DFT results

r²SCAN run on Ir₂BeSi in Fm3̄m finished: G = 120 GPa, elastic modulus = 317 GPa
HSE run on BaZn(O₂)₂ in I4̄2d finished: calculated lowest direct bandgap = 4.63 eV, calculated band-gap energy (incl. SOC) = 4.63 eV
r²SCAN run on Cu₄Al in I4/m finished: magnetic moment per atom = 0.00 μ_B/atom
r²SCAN run on NaW5ReAsTe7 in P1, (001) surface (remark: on the Na side of (001), C next to Re, H to As and Re) finished: energy of dissociatively adsorbed CH₄ with adjacent fragments, using the r²SCAN functional = 0.70 eV
a learned potential, on slabs that it relaxed and DFT didn't run on Na2ZnSiTe4 in I-42m, face: (0 0 1) finished: weighted surface energy ⟨γ⟩ from the Wulff construction (slabs optimised with an ML potential, not with DFT) = 0.27 J/m2, area fraction of the dominant facet family in the Wulff shape (MLIP-relaxed slabs, no DFT relaxation) = 56 %, Wulff shape flatness (MLIP-relaxed slabs, no DFT relaxation) = 1.18, equilibrium morphology elongation (slabs optimised with an ML potential, not with DFT) = 1, Wulff shape sphericity (MLIP-relaxed slabs, no DFT relaxation) = 0.90, proportion of the equilibrium habit covered by {001} faces, based on MLP-relaxed slabs without DFT re-relaxation = 25 %
r²SCAN+rVV10 run on Bi₂In₇Se₁₂ in R3̄m, no spin finished: theoretical density = 5.95 g/cm3, cohesive energy of the solid = 3.22 eV atom⁻¹, electronic density of states at the Fermi level N(EF) = 0.09 per eV per atom
r²SCAN run on ScHf₂IrGe₂ in Cmcm finished: G = 58 GPa, elastic modulus = 152 GPa
r²SCAN+D4 run on Ra2N in P-3m1, (01-13) surface finished: surface energy per unit area = 0.30 J/m2
r²SCAN run on Gd2MgSiO6 in P21/c finished: G = 109 GPa, elastic modulus = 273 GPa
r²SCAN+U run on lithium metavanadate (LiVO₃) in P1̄ finished: G = 21 GPa, elastic modulus = 54 GPa
r²SCAN run on CoSc₅S₄ in I4/m finished: G = 60 GPa, elastic modulus = 146 GPa
r²SCAN run on Hf2Zn2GeSi in I4mm finished: theoretical density = 9.87 g/cm3, signed distance to the hull of all other phases (positive above) = 36 meV/atom, cohesive energy of the solid = 4.52 eV atom⁻¹, electronic density of states at the Fermi level N(EF) = 0.36 per eV per atom
BEEF-vdW, on RPBE's structures run on MnAs in Fm-3m, (100) surface, slab: large finished: E_ads(O) from BEEF-vdW = 1.13 eV
r²SCAN+rVV10 run on Ta13W6Pb in I4/mmm finished: magnetic moment per atom = 0.00 μ_B/atom
r²SCAN+rVV10 run on LiPt₂Al in I4/mmm, (001) surface plane finished: electron work function = 3.54 eV
PBEsol+U+V (U and V by linear response) run on ZnMn₁₂Al₇Si₁₁O₄₄(AsO₄) in P1, element: Mn finished: maximum local magnetic moment (PBEsol+U+V) = 4.34 μB
r²SCAN run on Ba₃Sr₄Ge₁₃ in Cmcm finished: theoretical density = 5.24 g/cm3, cohesive energy of the solid = 3.74 eV atom⁻¹, electronic density of states at the Fermi level N(EF) = 0.396 per eV per atom
r²SCAN run on Lu3As5O12 in R3 finished: average volume per atom = 14.2 Å³ per atom
evGW0 from r²SCAN run on Be2GeSiN4 in I-4 finished: evGW0 direct band gap = 5.66 eV
r²SCAN, against HSE06's band edges run on Cu2GaAlO4 in Pc, N on O's site finished: ionisation energy of the defect's deepest level with respect to the closer band edge = 0.20 eV, acceptor ionization energy = 1.55 eV, classical carrier capture barrier ΔEb = 1.06 eV, peak position of the acceptor luminescence band = 1.21 eV
r²SCAN run on BeSiP₂ in I4̄2d finished: theoretical density = 2.46 g/cm3, signed distance to the hull of all other phases (positive above) = -153 meV/atom, cohesive energy of the solid = 4.27 eV atom⁻¹
r²SCAN run on Fe2Co9Ru in P-3m1, (10-11) surface finished: electron work function = 4.69 eV
r²SCAN run on Li₄Ba₆Sr₆Ag₂Sc₆Hf₃O₂₄Te₆ in F222 finished: formation energy per atom = -2.98 eV atom⁻¹
r²SCAN, against HSE06's band edges run on Li₅Ba₆Cu₅CdGe₄Si₂S₂₄ in P1, P substituting for S (PS) finished: acceptor ionization energy = 1.06 eV, ionisation energy of the defect's deepest level with respect to the closer band edge = 1.06 eV, classical carrier capture barrier ΔEb = 2.28 eV